First-principles data

With DFT (PBE), we obtain for tetragonal AlGaSb₂ [P4̄m2] an E_mix (ref. GaSb and AlSb, both F4̄3m) of 3.271 meV per atom.
Calculations on cubic AlGa₃Sb₄ [P4̄3m] with DFT (LDA) yield an E_mix (ref. GaSb and AlSb, both F4̄3m) of 2.711 meV per atom.